Computed values

InGaPAs in No. 156, Hg substitutional on In (next to 1 As and 3 P), 12.5% Hg-doped
functional: GGA-PBE
lattice constant a: 4.106 angstrom
lattice parameter c: 13.69 angstrom
average distance from the dopant site to its 4 nearest neighbors: 2.571 angstrom
lattice volume change on a per-atom basis: -0.575 %

(11-20)-oriented LaY surface in No. 156, 5.5 Å thin film
functional: SevenNet-0 (machine-learned potential)
surface energy: 0.48 J m-2

Pt7Au in No. 225
functional: LDA
remark: doubtful
enthalpy of mixing ΔH_mix with respect to pure Fm-3m platinum and Fm-3m gold: 24.78 meV atom⁻¹

anhydrous magnesium chloride in No. 136, neutral missing Cl atom, Mg-rich chemical potentials, 24 atoms per supercell, biaxial ε∥ = -1% in (001)
functional: PET-OMat-S (machine-learned potential)
E_f: 1.64 eV

VSnS4 in No. 12, isolated sheet, 2 layers thick
functional: r2SCAN+D3(BJ)
largest local spin magnetic moment μ_spin: 1.074 Bohr magnetons

(11-20)-oriented RbScO2 surface in No. 166, 8.0 Å thin film
functional: LDA
ionization energy: 3.73 eV

ScNbS2Se2 in No. 156, neutral S self-interstitial, cell size N_atoms = 24
functional: PBE+D3(BJ)
DOS within ~0.4 eV of EF: 0.349 states/eV per atom

stishovite (silicon(IV) oxide), (110)-oriented surface, 14.8 Å thin film
functional: GGA-PBEsol
ionization energy: 7.91 eV
expt.: SiO2 (amorphous): ionisation energy = 9.4 eV

(001)-oriented B1 indium monophosphide surface, 11.1 Å thin film
functional: GGA-PBE
mean NN distance: 2.721 angstrom
z_max − z_min of the slab's atomic positions: 8.366 angstrom
minimum interatomic distance: 2.714 angstrom

(100)-oriented ZrPtSi2 surface in No. 31, 4.1 Å thin film
functional: GGA-PBEsol
mean NN distance: 2.498 angstrom
z_max − z_min of the slab's atomic positions: 2.285 angstrom
minimum interatomic distance: 2.415 angstrom

2H-molybdenum(IV) telluride in No. 194, neutral Mo antisite on the Te site, Te-rich chemical potentials, 24 atoms per supercell, biaxial ε∥ = -2% in (0001)
functional: LDA
remark: doubtful: it includes the strain energy of another functional's geometry
E_f: 4.99 eV

SnSi5 in No. 119, In substitutional on Sn, substitution level 1/5
functional: GGA-PBEsol
lattice constant a: 3.938 angstrom
lattice parameter c: 17.13 angstrom
average distance from the dopant site to its 4 nearest neighbors: 2.540 angstrom
lattice volume change on a per-atom basis: -0.117 %

(110)-oriented Ti2AuCu surface in No. 99, 9.0 Å thin film
functional: PW91
remark: doubtful: it includes the strain energy of another functional's geometry
surface energy: 1.57 J m-2

Ni3Al5 in No. 12, Fe substitutional on Ni (site 2 of 2), 8.33% Fe-doped
functional: GGA-PBEsol
DOS within ~0.4 eV of EF: 0.455 states/eV per atom
spin polarization around the Fermi energy: -9.24 %
total magnetic moment per cell: 1.415 Bohr magnetons
largest local spin magnetic moment μ_spin: 1.386 Bohr magnetons

SnSTe in P3m1
functional: PBEsol+D3
DOS within ~0.2 eV of EF: 0.318 states/eV per atom

InGa3Sb4 in No. 215
functional: revPBE
remark: doubtful: it includes the strain energy of another functional's geometry
mixing enthalpy with respect to F-43m InSb and F-43m GaSb: 11.98 meV atom⁻¹

(110)-oriented zincblende SiGe surface in No. 216, 11.7-Å-thick slab passivated with hydrogen
functional: HSE06@PBE
calculated energy band gap: 1.57 eV
expt.: Si0.5Ge0.5 (alloy, amorphous): optical gap = 1.45 eV (film, hydrogenated a-Si,Ge:H, about 50 at.% Ge, glow discharge, Tauc plot)

(010)-oriented Al3BP4 surface in No. 8, 5.6 Å thin film
functional: PBE+D3(BJ)
ionization energy: 5.39 eV

(100)-oriented InAl2PAs2 surface in No. 44, 6.1 Å thin film
functional: rSCAN
CBM depth below vacuum: 4.91 eV

La2FeCoSi2 in P-4m2, Pt substituting for Co, 1 in 4
functional: GGA-PBE
remark: doubtful: the average over energy may be far from the value at the Fermi level itself, and can even change the other way
DOS within ~0.4 eV of EF: 0.634 states/eV per atom

SnGeSb4Te4Se4, isolated sheet
functional: r²SCAN
remark: doubtful: it includes the strain energy of another functional's geometry
formation energy from the elements: -0.17 eV per atom

(100)-oriented rutile tin(IV) oxide surface, 11.9 Å thin film
functional: PW91
remark: doubtful: it includes the strain energy of another functional's geometry
surface energy: 1.09 J m-2

PtNiZn2 in Pmmm
functional: r²SCAN
remark: doubtful: it includes the strain energy of another functional's geometry
formation energy from the elements: -0.43 eV per atom

BaNbS3 in No. 194
functional: r²SCAN
formation energy from the elements: -1.75 eV per atom

Ga5AlP6 in No. 156, neutral missing Ga atom (site 1 of 5), cell size N_atoms = 48
functional: rSCAN
remark: doubtful: the moment doesn't fit the electron count, so bands are partly filled on this k-mesh
total magnetic moment per cell: 1.179 Bohr magnetons
largest local spin magnetic moment μ_spin: 0.235 Bohr magnetons

CuPt-ordered InAlP2, neutral missing P atom (next to 1 Al and 3 In), 28-atom host supercell, chemical potentials taken from the elemental phases
functional: MACE-MPA-0+D3(BJ) (machine-learned potential)
E_f: 1.77 eV

alpha-elemental tin, substitutional Si dopant, substitution level 1/32
functional: LAK
remark: doubtful
DOS within ~0.4 eV of EF: 0.044 states/eV per atom

Na2MgSiO4 in No. 7
functional: r²SCAN
calculated energy band gap: 4.60 eV

(110)-oriented cubic trisodium bismuthide surface, 16.1 Å thin film
functional: r²SCAN
CBM depth below vacuum: 3.21 eV

(100)-oriented PbFCl-type zirconium oxide sulfide surface, 19.9 Å thin film
functional: LDA
remark: doubtful: it includes the strain energy of another functional's geometry
surface energy: 1.28 J m-2

CuAu-ordered Ga2AsP in No. 115
functional: r²SCAN
volume per atom: 21.7 Å^3/atom

Ta3Se5S, isolated sheet
functional: GGA-PBEsol
work function: 5.59 eV